Compound & Symmetry & Functional & Atomic volume [A^3/atom] \\
\hline
EuAtCl & Pnma, No. 62 & r2SCAN+rVV10 & 31.2 \\
Tl3Fe2Br8 & P1, No. 1 & r2SCAN+U+rVV10 & 33.1 \\
Lu4N2S3 & C2/m, No. 12 & r²SCAN & 19.7 \\
La2AgGa7 & P-4m2 & r²SCAN & 20.4 \\
Ba2Pt6InGe & C2/m, No. 12 & r²SCAN & 23.0 \\
Na2RhP2 & P4/mbm, No. 127 & r²SCAN & 17.0 \\
Li2As & P-62c, No. 190 & r²SCAN & 15.6 \\
K2NaPu3O12 & R-3m, No. 166 & r²SCAN & 16.3 \\